Relaxed structures from a DFT study of these cases:
- solid Y(C10H10F7O2)3(bipy) (C10H10F7O2 has SMILES CC(C)(C)C(=O)C=C([O-])C(F)(F)C(F)(F)C(F)(F)F); molecular crystal, hypothetical packing copied from the Dy analogue
- gaseous Y(C10H10F7O2)3(bipy) (C10H10F7O2 has SMILES CC(C)(C)C(=O)C=C([O-])C(F)(F)C(F)(F)C(F)(F)F); hypothetical packing copied from the Dy analogue

They can include metastable forms, forms that only their symmetry keeps from distorting, and reference structures, such as a clean host or a free molecule. Many lattices were held, and may come from another functional.

The crystal (YC40H38N2O6F21), relaxed in rev-vdW-DF2 with the lattice free:
{"group": "P2_1/c", "cell": {"a": 13.588, "b": 20.408, "c": 17.64, "beta": 109.87}, "sites": [["C", "4e", 0.0016, 0.0932, 0.5312], ["C", "4e", 0.0055, 0.0332, 0.2976], ["C", "4e", 0.0055, 0.0762, 0.3585], ["C", "4e", 0.04, 0.6952, 0.0555], ["C", "4e", 0.0441, 0.2137, 0.7537], ["C", "4e", 0.0772, 0.6257, 0.0441], ["C", "4e", 0.0842, 0.5831, 0.1174], ["C", "4e", 0.1059, 0.0251, 0.2767], ["C", "4e", 0.1381, 0.2099, 0.1898], ["C", "4e", 0.1383, 0.1271, 0.9843], ["C", "4e", 0.1425, 0.5478, 0.7818], ["C", "4e", 0.1508, 0.0066, 0.0141], ["C", "4e", 0.151, 0.2325, 0.7479], ["C", "4e", 0.1581, 0.6838, 0.3748], ["C", "4e", 0.1733, 0.6198, 0.354], ["C", "4e", 0.185, 0.6294, 0.0345], ["C", "4e", 0.1978, 0.1713, 0.7228], ["C", "4e", 0.2145, 0.0688, 0.0139], ["C", "4e", 0.2215, 0.733, 0.3616], ["C", "4e", 0.2259, 0.2479, 0.3321], ["C", "4e", 0.2386, 0.1735, 0.6585], ["C", "4e", 0.2599, 0.5583, 0.7928], ["C", "4e", 0.2722, 0.0611, 0.9532], ["C", "4e", 0.2791, 0.118, 0.6341], ["C", "4e", 0.2897, 0.0825, 0.0996], ["C", "4e", 0.2976, 0.7165, 0.3286], ["C", "4e", 0.3083, 0.651, 0.3088], ["C", "4e", 0.3144, 0.1248, 0.5595], ["C", "4e", 0.3371, 0.6928, 0.6034], ["C", "4e", 0.3681, 0.0949, 0.9653], ["C", "4e", 0.3875, 0.6298, 0.2733], ["C", "4e", 0.4266, 0.0858, 0.9151], ["C", "4e", 0.4309, 0.1459, 0.5819], ["C", "4e", 0.4352, 0.6474, 0.629], ["C", "4e", 0.4557, 0.5442, 0.2201], ["C", "4e", 0.4592, 0.6736, 0.2598], ["C", "4e", 0.4628, 0.6156, 0.5584], ["C", "4e", 0.471, 0.1512, 0.2766], ["C", "4e", 0.4726, 0.0853, 0.2972], ["C", "4e", 0.4814, 0.1388, 0.5151], ["F", "4e", 0.0859, 0.5805, 0.7135], ["F", "4e", 0.0875, 0.0461, 0.1984], ["F", "4e", 0.1264, 0.577, 0.8468], ["F", "4e", 0.1882, 0.0622, 0.3254], ["F", "4e", 0.2528, 0.6612, 0.5527], ["F", "4e", 0.2547, 0.1708, 0.5059], ["F", "4e", 0.2772, 0.6232, 0.786], ["F", "4e", 0.2851, 0.5256, 0.7352], ["F", "4e", 0.3018, 0.0662, 0.5192], ["F", "4e", 0.314, 0.7104, 0.6698], ["F", "4e", 0.3234, 0.5379, 0.8661], ["F", "4e", 0.3539, 0.748, 0.5674], ["F", "4e", 0.3899, 0.5669, 0.5258], ["F", "4e", 0.4173, 0.6, 0.6772], ["F", "4e", 0.4214, 0.6654, 0.9584], ["F", "4e", 0.4237, 0.1709, 0.4474], ["F", "4e", 0.4389, 0.2107, 0.6043], ["F", "4e", 0.4479, 0.6628, 0.4994], ["F", "4e", 0.4816, 0.1852, 0.8258], ["F", "4e", 0.4897, 0.0753, 0.4968], ["F", "4e", 0.4904, 0.1099, 0.6468], ["H", "4e", 0.0104, 0.244, 0.2751], ["H", "4e", 0.0109, 0.1235, 0.5849], ["H", "4e", 0.0112, 0.6988, 0.8057], ["H", "4e", 0.0261, 0.5444, 0.9584], ["H", "4e", 0.0389, 0.7261, 0.0039], ["H", "4e", 0.0395, 0.1955, 0.4413], ["H", "4e", 0.0522, 0.1725, 0.7953], ["H", "4e", 0.0774, 0.1023, 0.3911], ["H", "4e", 0.0793, 0.0875, 0.5253], ["H", "4e", 0.0846, 0.1184, 0.9224], ["H", "4e", 0.0895, 0.2231, 0.1277], ["H", "4e", 0.0915, 0.1328, 0.0241], ["H", "4e", 0.0933, 0.5028, 0.454], ["H", "4e", 0.0934, 0.7183, 0.1109], ["H", "4e", 0.0978, 0.6943, 0.4011], ["H", "4e", 0.0997, 0.1689, 0.2092], ["H", "4e", 0.1085, 0.0128, 0.057], ["H", "4e", 0.1267, 0.5792, 0.3639], ["H", "4e", 0.1802, 0.6605, 0.9822], ["H", "4e", 0.1807, 0.1734, 0.9852], ["H", "4e", 0.1961, 0.2039, 0.3534], ["H", "4e", 0.2022, 0.5365, 0.5326], ["H", "4e", 0.2123, 0.716, 0.877], ["H", "4e", 0.2131, 0.5805, 0.0249], ["H", "4e", 0.2138, 0.1918, 0.1884], ["H", "4e", 0.2337, 0.2121, 0.8756], ["H", "4e", 0.2338, 0.2186, 0.6245], ["H", "4e", 0.2437, 0.6507, 0.0883], ["H", "4e", 0.2457, 0.0825, 0.1418], ["H", "4e", 0.3045, 0.2368, 0.3306], ["H", "4e", 0.3279, 0.1307, 0.1045], ["H", "4e", 0.3481, 0.7456, 0.8187], ["H", "4e", 0.3512, 0.0448, 0.1196], ["H", "4e", 0.4013, 0.1252, 0.0186], ["H", "4e", 0.4159, 0.1852, 0.2884], ["H", "4e", 0.4193, 0.0655, 0.3257], ["H", "4e", 0.452, 0.0079, 0.7058], ["H", "4e", 0.4605, 0.7249, 0.2768], ["N", "4e", 0.2459, 0.6036, 0.3212], ["N", "4e", 0.3868, 0.5657, 0.2537], ["O", "4e", 0.0686, 0.0029, 0.7464], ["O", "4e", 0.1694, 0.5536, 0.1527], ["O", "4e", 0.1977, 0.1195, 0.7625], ["O", "4e", 0.2303, 0.0248, 0.8925], ["O", "4e", 0.2909, 0.0608, 0.6643], ["O", "4e", 0.4041, 0.0526, 0.85], ["Y", "4e", 0.2463, 0.0108, 0.7671]]}

A free molecule (40 C, 21 F, 38 H, 2 N, 6 O and 1 Y atoms), relaxed in rev-vdW-DF2:
108
pbc="F F F"
H -5.459 -3.726 -1.739
H -0.037 -3.072 -6.101
H -5.066 -2.879 0.606
H 1.941 -1.8 -5.186
H -3.656 -3.474 -3.424
H -2.02 -3.414 -4.648
H 2.557 -2.954 2.686
H -4.484 1.922 -0.602
H 2.873 3.325 0.154
H -2.864 -1.789 1.12
H 1.804 -0.915 -2.846
H 1.481 -4.397 3.971
H -0.067 -4.877 3.231
H 0.02 -4.526 4.977
H -2.018 -3.192 3.138
H -1.766 -1.511 3.668
H -1.801 -2.832 4.872
H 0.411 -2.117 5.78
H 0.509 -0.787 4.595
H 1.843 -1.964 4.729
H -1.457 1.81 -4.109
H -2.214 0.216 -4.294
H -2.858 1.611 -5.205
H -4.527 -0.241 -3.29
H -5.144 1.104 -4.287
H -5.452 1.081 -2.532
H -2.75 3.712 -2.927
H -4.399 3.421 -2.314
H -4.094 3.446 -4.068
H 4.084 0.896 2.561
H 2.609 0.108 3.182
H 3.507 1.268 4.209
H 1.435 2.645 4.579
H 0.478 1.51 3.576
H 0.478 3.249 3.199
H 4.082 3.371 2.016
H 3.479 3.74 3.644
H 2.598 4.347 2.224
F 6.503 -2.944 -0.746
F 6.692 -0.814 -1.25
F 6.639 -1.433 0.85
F -4.839 1.883 4.673
F -3.184 3.246 5.159
F -4.684 3.839 3.677
F 5.462 2.303 -4.594
F 4.514 4.215 -4.078
F 3.439 2.753 -5.318
F 3.745 -3.762 -0.473
F 4.515 -3 1.464
F -4.253 0.147 2.459
F -5.005 2.071 1.65
F 1.461 2.842 -3.404
F 2.668 4.128 -2.057
F 4.212 -1.505 -1.72
F 4.296 -0.324 0.164
F -2.375 3.153 2.463
F -2.222 1.301 3.69
F 3.502 0.903 -3.303
F 4.685 2.286 -2.028
O 1.731 -1.696 -0.287
O -1.878 0.556 0.966
O 1.132 1.028 -1.51
O -0.346 -1.804 1.549
O -1.636 0.67 -1.773
O 1.014 0.794 1.24
C -4.515 -3.254 -1.463
C -0.049 -2.667 -5.088
C -4.304 -2.787 -0.168
C 1.044 -1.966 -4.588
C -3.503 -3.111 -2.408
C -1.164 -2.854 -4.274
C 1.872 -2.506 1.97
C -3.508 1.445 -0.558
C 2.227 2.455 0.08
C -3.085 -2.177 0.124
C 0.976 -1.472 -3.286
C -2.3 -2.494 -2.041
C -1.162 -2.324 -2.977
C 2.348 -2.228 0.695
C -2.993 1.109 0.687
C 1.858 2.022 -1.19
C 0.509 -2.317 2.333
C -2.78 1.213 -1.761
C 1.812 1.784 1.26
N -2.113 -2.023 -0.787
N -0.098 -1.639 -2.504
C 0.396 -4.223 3.987
C -1.478 -2.555 3.856
C 0.749 -1.848 4.766
C -2.42 1.296 -4.245
C -4.708 0.846 -3.309
C -3.677 3.141 -3.095
C 3.184 1.045 3.179
C 1.102 2.414 3.555
C 3.168 3.491 2.618
C 6.138 -1.692 -0.379
C -3.978 2.793 4.158
C 4.285 2.897 -4.272
C 3.787 -2.651 0.344
C -3.855 1.366 1.938
C 2.402 2.82 -2.402
C 4.585 -1.538 -0.407
C -3.088 2.141 3.054
C 3.713 2.221 -2.989
C 0.038 -2.746 3.732
C -3.393 1.626 -3.107
C 2.327 2.21 2.642
Y -0.196 -0.417 -0.291

A free molecule (40 C, 21 F, 38 H, 2 N, 6 O and 1 Y atoms), relaxed in rev-vdW-DF2:
108
pbc="F F F"
H -3.531 -5.687 0.138
H -2.078 -2.352 6.098
H -3.003 -4.413 -1.976
H -0.826 -0.176 5.845
H -3 -4.651 2.328
H -2.736 -3.601 4.057
H -3.936 3.075 -0.621
H 1.936 -3.981 -1.512
H 3.125 3.221 0.501
H -1.946 -2.146 -1.762
H -0.297 0.629 3.534
H -5.255 2.624 -2.368
H -4.741 2.601 -4.068
H -3.818 3.553 -2.884
H -5.157 0.059 -2.267
H -3.697 -0.789 -2.848
H -4.743 0.085 -4.002
H -1.646 0.539 -3.615
H -1.721 2.318 -3.69
H -2.702 1.345 -4.818
H 2.225 -2.867 2.984
H 0.659 -3.699 2.932
H 2.139 -4.622 3.313
H 0.111 -5.308 1.014
H 1.55 -6.241 1.507
H 1.361 -5.724 -0.187
H 4.006 -3.375 1.18
H 3.652 -4.546 -0.115
H 3.853 -5.109 1.563
H -0.002 4.96 -0.645
H -0.737 3.765 -1.745
H 0.086 5.211 -2.41
H 1.551 3.764 -3.853
H 0.771 2.282 -3.218
H 2.542 2.463 -3.141
H 3.588 4.148 -1.524
H 2.539 5.179 -0.506
H 2.593 5.419 -2.266
F -0.956 3.281 3.889
F -0.127 3.768 1.907
F -0.452 5.355 3.379
F 3.919 -0.025 -4.423
F 3.147 -0.31 -2.387
F 4.04 -2.002 -3.469
F 5.522 -1.168 1.891
F 5.506 0.857 1.034
F 3.837 -0.521 0.643
F -3.513 2.514 3.099
F -4.459 3.765 1.532
F -0.172 -2.377 -4.01
F 1.686 -3.556 -3.748
F 4.021 2.741 2.567
F 2.462 1.848 3.867
F -2.245 5.249 1.229
F -3.058 5.163 3.295
F 1.15 -0.098 -4.251
F 2.091 -1.671 -5.492
F 3.228 -0.624 3.312
F 4.979 0.646 3.793
O -1.757 1.509 1.348
O 0.339 -1.058 -1.63
O 1.226 0.756 1.689
O -2.111 0.351 -1.143
O 0.904 -1.969 0.92
O 0.436 1.729 -0.757
C -3.079 -4.695 0.178
C -1.822 -1.963 5.111
C -2.788 -3.996 -0.992
C -1.132 -0.761 4.977
C -2.781 -4.112 1.407
C -2.186 -2.665 3.966
C -3.197 2.311 -0.4
C 1.459 -3.108 -1.074
C 2.302 2.515 0.456
C -2.199 -2.739 -0.88
C -0.837 -0.305 3.694
C -2.193 -2.841 1.442
C -1.846 -2.15 2.708
C -2.669 2.267 0.889
C 0.951 -2.138 -1.925
C 2.136 1.633 1.517
C -2.881 1.335 -1.38
C 1.398 -2.982 0.345
C 1.378 2.57 -0.623
N -1.902 -2.176 0.3
N -1.182 -0.98 2.588
C -4.375 2.614 -3.03
C -4.322 0.104 -2.985
C -2.314 1.394 -3.788
C 1.73 -3.805 2.699
C 1.197 -5.423 0.858
C 3.453 -4.295 0.937
C 0.114 4.45 -1.614
C 1.585 3.001 -3.058
C 2.612 4.656 -1.472
C -0.951 4.192 2.89
C 3.277 -0.89 -3.603
C 4.732 -0.113 1.573
C -3.26 3.224 1.948
C 1.091 -2.354 -3.443
C 3.146 1.686 2.679
C -2.385 4.453 2.339
C 1.885 -1.246 -4.205
C 4.012 0.397 2.855
C -3.49 1.387 -2.789
C 1.946 -4.123 1.215
C 1.45 3.68 -1.682
Y -0.415 -0.111 0.335
